DFT results

Crystal; Symmetry; Case; Theory; Remark; Specific surface energy [J/m2]; experiment
bcc zirconium(411) surface; -; -; r²SCAN; perhaps lowered by a distortion; 1.6; Zr (α (hcp), P63/mmc): mean surface energy = 1.9 J/m²
ordered HgI1.5Br0.5(201) surface; Cm; -; r2SCAN+rVV10; -; 0.2; -
Ta4W; I4/m; (231) surface; r²SCAN; -; 2.9; -
ordered BeTe0.6Se0.4(101) surface; C2; -; r2SCAN+rVV10; -; 0.6; -